interstitial hydrogen in amorphous InGaZnO$_4$ quenched at 270 K/ps, simulation cell of 168 atoms, sample ID 8
functional: DFT (r2SCAN)
remark: a learned potential made the glass; not checked against measurements
site-averaged energy over all O sites above the lowest-energy form found, q = +1: 0.72 eV
standard deviation of the energy over all O sites, charge +1: 0.39 eV